{"formula": "Zn3O", "sg": "Cmcm", "xc": "DFT (r2SCAN)", "formation enthalpy [eV per atom]": -0.4}